TASK gives a vacant oxygen site near the boundary between amorphous SiO2 and the (-201) face of β-phase Ga2O3 (a-SiO2 side, 4.2 Å from interface 2, site with 2 Si nearest neighbors) (remark: one site in one model; the same calculation in HSE06 missed its lab check) a Fermi-level position of the +2/+1 charge-state crossover above the β-Ga2O3 VBM of 2.28 eV and a Fermi-level position of the +1/0 charge-state crossover above the β-Ga2O3 VBM of 2.61 eV. rev-vdW-DF2 gives an adlayer of dmap on Al-terminated Ni2Al3(10-11) (1.93 nm² cell, dmap: 1-dimethylamino-2-propoxide) (remark: not checked against measurements) an adsorbate formation energy, averaged over the adlayer at 0.5/nm², with respect to CH4(g), H2O(g), NH3(g) and H2(g) of 1.90 eV, an adsorbate formation energy, averaged over the adlayer at 1.0/nm², with respect to CH4(g), H2O(g), NH3(g) and H2(g) of 1.96 eV, an adsorbate formation energy, averaged over the adlayer at 1.6/nm², with respect to CH4(g), H2O(g), NH3(g) and H2(g) of 2.00 eV, an adsorbate formation energy, averaged over the adlayer at 2.1/nm², with respect to CH4(g), H2O(g), NH3(g) and H2(g) of 2.02 eV, an adsorbate formation energy, averaged over the adlayer at 2.6/nm², with respect to CH4(g), H2O(g), NH3(g) and H2(g) of 2.32 eV and an adsorbate formation energy, averaged over the adlayer at 4.1/nm², with respect to CH4(g), H2O(g), NH3(g) and H2(g) of 2.87 eV. r2SCAN+rVV10 predicts that the band of the Mo-N stretch of N bonded to C and Mo (mixed with the C-N stretch of N bonded to C and Mo; rock of CH3 bonded to C; one mode per cell) at the reacting site after the step O-H* + Mo(NtBu)2(NMe2)2 → O-Mo(NtBu)2(NMe2)* + HNMe2 on hydroxylated α-cristobalite SiO2(101) (single silanols, 4.9 OH/nm²) (supercell cross-section 1.6 nm²) (remark: the product may have lower forms) has an average bond length for the stretching mode of 1.776 Å, a bond-parallel Cartesian force constant k∥ between the two bonded atoms of 33.7 eV/Å² and a proportion of the band due to the named motion of 47 %. rev-vdW-DF2 predicts that the band of the antisymmetric Ge-H stretch of GeH2 bonded to two Ge (one mode per cell) at the reacting site after the step Ge2H6(g) → Ge2H5* + H* (at the two atoms of one dimer (bare Ge and bare Ge)) on Si(001)-(2×1) slab with the remaining surface sites passivated by hydrogen (supercell cross-section 2.4 nm²) (remark: the product may have lower forms) has an average bond length for the stretching mode of 1.546 Å. DD-r2SCAN predicts that Ru on Si's site in 3C-SiC (F-43m) (net spin 1 μB at charge +1 and 0 μB at charge 0) has a (+1/0) defect level above the top of the valence band of 0.97 eV and a (+1/0) defect level below the bottom of the conduction band of 1.63 eV. PBE0-D3(BJ) on r2SCAN+rVV10 geometries gives one triplet O2 molecule in a-GeSe2 (lowest-energy interstitial site of one cell, centre 3.39 Å from the nearest pristine host atom, shortest contact with the host O···Se 3.38 Å) (remark: not checked against measurements; a learned potential made the glass; the search can miss sites where the gas takes an electron or reacts) a solution energy (relative to the free gas, negative if bound) of -0.18 eV. HSE06-D3//r2SCAN+rVV10 gives SiH3(NMe2) adsorbed on GaAs(100)-(2×2), ending in As dimers with one H each (adsorbed as the whole molecule, 0.78 per square nanometre) (remark: not checked against measurements) a ΔE_ads (negative means binding) of -0.63 eV. TASK gives a Si dangling bond (backed by three C) with P in place of the Si near the interface of nitrided SiO2 on the polar faces of 4H-SiC (Si-face 4H-SiC(0001)/nitrided SiO2 interface 1, 0.7 Å on the 4H-SiC side) (remark: one site in one model; one charge is only metastable; the same calculation in HSE06 missed its lab check) a (+2/+1) charge transition level above the VBM of 4H-SiC of -0.40 eV.